third transition state in the aqueous cleavage of the Zn-O bond of Zn(OH)(H2O)2-OZn(OH)(H2O)2 (a cluster model of an oxide of In, Ga, Zn or Sn, such as IGZO or ITO) by H2PO4⁻, 3 further explicit waters, etchant at 1 mol/L, a path on which the metal first binds the new group; at this point: Zn-O breaks by ωB97M-V/SMD//B3LYP-D4 => leaving-oxygen IAO charge -0.86 e